DFT results

SrPbBa2Ti4O12 (I4/mmm) / PBE+U (remark: doubtful: it includes the strain energy of another functional's geometry) / energy of mixing from SrBaTi2O6 and PbBaTi2O6 in the P4/mmm structure: -0.097 meV/atom